First-principles data

Crystal & Symmetry & Functional & Result \\
\hline
AgF4Li2 & C2/c & r2SCAN & avg. Bader charge (Li) 0.91 e; avg. Bader charge (Ag) 1.24 e; avg. Bader charge (F) -0.77 e \\
Ca2O8Ta2V & C2/c & r2SCAN+U & n(Ta 5d) per atom summed over filled states 2.4; mean energy of the filled tantalum 5d states measured from the valence band edge -6.09 eV; n(V 3d) per atom summed over filled states 3.4; mean energy of the filled vanadium 3d states measured from the valence band edge -0.80 eV; n(O 2p) per atom summed over filled states 5.0; mean energy of the filled oxygen 2p states measured from the valence band edge -4.76 eV \\
Ca3La3Si4 & Amm2 & r2SCAN & E_form -0.69 eV atom⁻¹ \\
potassium aluminum tetrafluoride (KAlF4) & P4/mmm & r2SCAN & B/G 3.06; longitudinal sound velocity 5.73 km/s; transverse acoustic velocity 2.74 km/s; average acoustic velocity 3.08 km/s; θ_Debye 385 K; κ_min 1.1 W m⁻¹ K⁻¹ \\